Calculated properties

Crystal; Symmetry; Case; Functional; Remark; Result
α-Al2O3; R-3c; Zn on Al's site next to a vacancy of Al, charge -1, spin 3/2, about C1 symmetry, nucleus: O with 4 Al at 1.86 to 2.07 Å, 4.86 Å from the atom with the most spin; PBEsol on HSE06 geometries; the ground state is unsure; "isotropic ¹⁷O hyperfine coupling a -8.12 MHz; axial ¹⁷O hyperfine coupling b (A∥ = a + 2b) -7.91 MHz; quadrupole coupling eQVzz/h of ¹⁷O 3.15 MHz; net spin on the atom (in its Voronoi cell) 0.145 electrons"
anatase (TiO2); -; Zn(i), in the lowest form on its migration path; r2SCAN; not checked against measurements; "lowest principal value of the elastic dipole (positive if it expands the crystal) (charge +2, Fermi level at the valence band top) 7.2 eV; middle principal value of the elastic dipole (positive if it expands the crystal) (charge +2, Fermi level at the valence band top) 10.6 eV; highest principal value of the elastic dipole (positive if it expands the crystal) (charge +2, Fermi level at the valence band top) 17.2 eV"
bare monoclinic ZrO2(-111); -; "Si atom (bonded to 3 H and N; one of 2 alike) of intact adsorbed trisilylamine, coverage 0.75 per nm²"; PBEsol ΔSCF on r2SCAN+rVV10 geometries; "not checked against measurements; at best metastable, as a reacted form is lower"; core-level Si 2p3/2 binding-energy shift (relative to Si bonded to 3 H and N in gaseous SiH3(NSi2H6)) -1.26 eV
gaseous SiF2(NH2); -; name: amidodifluorosilicon; binary-encounter-Bethe (BEB) theory on G0W0 levels//ωB97X-D3(BJ); this method missed its lab check; peak total electron-impact ionization cross section 7.54 Å²